Calculated properties

With r²SCAN, we obtain for monoclinic Ca₂FeCo₃Si₂P₂ (space group C2) (-1.2% (001) biaxial strain) a lattice constant a of 5.330 Å, a lattice constant b of 9.680 Å, a lattice constant c of 5.424 Å, a density of 5.114 g/cm³, a mean distance to the nearest neighbour of 2.349 Å and a shortest distance from Fe to its first shell of neighbours of 2.181 Å.
With optPBE-vdW, we obtain for tetragonal Hf₈Co₂MgAg (space group I4/mmm) a formation energy of -0.17 eV per atom.
Calculations on rhombohedral CrB₃ (space group R3̄m) (lattice parameters set to ReB₃ values) with r²SCAN (remark: doubtful: the average over energy may be far from the value at the Fermi level itself, and can even change the other way) yield a density of states within about 0.2 eV of the Fermi level of 0.361 states/eV per atom.
Calculations on monoclinic Pb₃SnTe₄ (space group C2/m) with PET-MAD-S 1.6 (machine-learned potential) yield a formation energy of -0.46 eV per atom.
With PET-MAD-S 1.6 (machine-learned potential), we obtain for Zn5S3Te2 (space group I-4m2) an elastic constant C44 of 39.80 GPa, a Poisson's ratio (Hill average) of 0.291, a longitudinal speed of sound in a polycrystal of 4.561 km/s, a transverse speed of sound in a polycrystal of 2.475 km/s and an elastic Debye temperature of 289.5 K.
With r2SCAN+SOC, we obtain for rhombohedral Rh₂Cu₃ (space group R3̄m) a formation energy of 0.04 eV per atom.
Calculations on Y3RhZn2 (space group P4/mmm) with PBEsol yield a lowest optical phonon at the zone centre (negative if imaginary) of 67.89 cm⁻¹, a resistivity from phonons at 300 K (in the basal plane) of 27.38 μΩ cm, a resistivity from phonons at 300 K (along c) of 60.21 μΩ cm, an electron-phonon coupling constant λ of 0.482 and an electrons' mean free path at 300 K of 4.367 nm.
With r²SCAN, we obtain for rhombohedral KTlI₂ (space group R3m) (+3% uniaxial strain parallel to [112̄0]) a volume of 45.0 Å³ per atom.
Calculations on monoclinic CrRh₂ (space group C2/m) with vdW-DF-cx yield a density of states within about 0.4 eV of the Fermi level of 1.170 states/eV per atom and a largest spin moment on one atom of 1.154 μB.
With r2SCAN+SOC, we obtain for orthorhombic MgCd₃S₄ (space group Pmm2) a calculated band gap of 2.02 eV.
Calculations on rhombohedral Mg₂Al₃GaO₈ (space group R3̄m) with HSE06 yield a density of 4.024 g/cm³, a mean distance to the nearest neighbour of 1.926 Å, a lattice constant a of 5.737 Å, a lattice constant c of 14.21 Å, a mean distance from Al to its 6 nearest neighbours of 1.921 Å and a mean distance from Ga to its 6 nearest neighbours of 1.978 Å.
With r²SCAN, we obtain for orthorhombic SiSe₂ (silicon diselenide) (space group C222₁) a density of 3.584 g/cm³, a mean distance to the nearest neighbour of 2.285 Å, a lattice constant a of 5.713 Å, a lattice constant b of 11.31 Å, a lattice constant c of 10.67 Å and a mean distance from the Se site to its 2 nearest neighbours of 2.293 Å. Measurements on SiSe2 (Ibam) find a density of 3.65 g/cm³.
Calculations on tetragonal Ir₅Pt₃ (space group P4/mmm) with MACE-MPA-0 (machine-learned potential) yield a volume of 14.8 Å³ per atom.
Calculations on tetragonal NiCuIn₄ (space group P4/mmm) with r²SCAN yield a formation energy of -0.14 eV per atom.
Calculations on cubic InSnCu₄ (space group F4̄3m) with MACE-MPA-0 (machine-learned potential) yield a shear modulus (Hill average) of 28.28 GPa, a Young's modulus (Hill average) of 76.29 GPa, an elastic constant C11 of 107.9 GPa, an elastic constant C12 of 72.18 GPa, an elastic constant C44 of 38.49 GPa and a Poisson's ratio (Hill average) of 0.349.
Calculations on TiMoSb (space group I4mm) with MACE-MPA-0 (machine-learned potential) yield an elastic constant C44 of 57.57 GPa, a Poisson's ratio (Hill average) of 0.304, a longitudinal speed of sound in a polycrystal of 5.282 km/s, a transverse speed of sound in a polycrystal of 2.802 km/s and an elastic Debye temperature of 359.4 K.